Calculated properties

beta-Li3BN2, T/K = 300
functional: r²SCAN
phonon frequency below which 50% of the heat is carried: 83 cm^-1
phonon frequency below which 90% of the heat is carried: 285 cm^-1

LaHfTaO6 (P-31c), T/K = 300
functional: r²SCAN
phonon frequency below which 50% of the heat is carried: 53 cm^-1
phonon frequency below which 90% of the heat is carried: 157 cm^-1

FePSe (P21/c), at 300 K
functional: r²SCAN
phonon frequency below which 50% of the heat is carried: 107 cm^-1
phonon frequency below which 90% of the heat is carried: 246 cm^-1

Zn2Mn3O8 (P6_3mc), T/K = 300
functional: r2SCAN+U
phonon frequency below which 50% of the heat is carried: 79 cm^-1
phonon frequency below which 90% of the heat is carried: 242 cm^-1